Calculated properties

DFT-r2SCAN predicts that an O atom (bonded to 1 Ga and 3 Zn at 1.85 to 2.09 Å) in a-InGaZnO4 (cooling rate 3 K/ps) (defect-free, quenched sample 4) (remark: such values missed their lab check; a learned potential made the glass) has a quadrupole coupling C_Q of ¹⁷O of -3.12 MHz and a field-gradient asymmetry η of 0.45.